Calculated properties

Task: estimate the r2SCAN ΔSCF on r2SCAN+rVV10 geometries result for a surface Zn atom (bonded to 3 O, and to Cl of the adsorbate; 1.7 Å below the adsorbate-free surface's top heavy atom) beside reacted BCl3 (split into BCl2 (on O and Zn) and Cl (on Ga)) on bare non-crystalline InGaZnO$_{4}$ (surface coverage 0.86 nm⁻²) (remark: its lab check passed, but had no case like this; one small patch, and a learned potential made the glass; other products may be lower).
Answer: zinc 2p3/2 core-electron binding energy shift (ΔCEBE) from the same level in the substrate 0.52 eV, initial-state contribution to the Zn 2p3/2 core-level shift relative to the substrate peak 0.43 eV and final-state contribution to the Zn 2p3/2 core-level shift relative to the substrate peak 0.09 eV